Calculated properties

At the r2SCAN level, hexagonal Mg14InBi (No. 187) shows an atomic volume of 22.9 Å³/atom. At the r2SCAN+rVV10 level, monoclinic Sn3S4 (No. 12) shows an atomic volume of 26.5 Å³/atom. At the r2SCAN level, ZnRuO4 (P2/c) (no spin) shows an atomic volume of 10.6 Å³/atom. According to r2SCAN, tetragonal LaBi2O4Br (No. 123) has an atomic volume of 18.6 Å³/atom.